DFT results

[DFT-PBEsol] triclinic Hg2AgCu3Si2S8 (P1, #1): volume per atom = 19.5 Å³/atom
[DFT-HSE06] ScTiPt (P-62m): DOS within ~0.4 eV of E_F = 0.469 states/eV per atom
[DFT-r2SCAN] hexagonal ZnSrOTe(11-20) slab (P63mc, #186), 10.4 Å thin film: calculated direct band gap = 2.820 eV
[DFT-HSE06] rhombohedral perovskite potassium niobium oxide, niobium-site scandium (Sc_Nb), substituted fraction x = 1/7 (remark: doubtful): total spin moment per cell = 2 μB
[HISS] rhombohedral AuMn2N(11-20) slab (R-3m, #166), 5.7 Å thin film: largest local magnetic moment (spin contribution) = 3.742 μB
[DFT-HSE06] arsenopyrite-type iridium pernitride: calculated largest energy gap near the Fermi level = 1.153 eV, calculated HOMO-LUMO energy gap ΔE_HL = 1.153 eV
[DFT-PBEsol] trigonal Co5Rh3Ru4 (P3m1, #156): DOS within ~0.4 eV of E_F = 1.192 states/eV per atom, DOS spin polarization near E_F = -0.70 %, largest local magnetic moment (spin contribution) = 1.729 μB
[WC] tetragonal Ga2In2Mg(100) slab (P4/mbm, #127), 3.6 Å thin film: DOS within ~0.2 eV of E_F = 0.408 states/eV per atom